DFT results

r2SCAN run on substitutional Ru on W sites at the (112)[1-10] symmetric tilt grain boundary of C11b-WSi2, area per solute atom of 0.82 nm² (remark: not checked against measurements) finished: minimum segregation energy over all sites, relative to a substitutional site in bulk WSi2 (negative if bound) = -0.39 eV